Calculations on rhombohedral LiSc2NbO6 in R3, rhombohedral (+1.5% (0001) biaxial strain) with HSE06 hybrid DFT yield a cell volume per atom of 11.8 Å3/atom.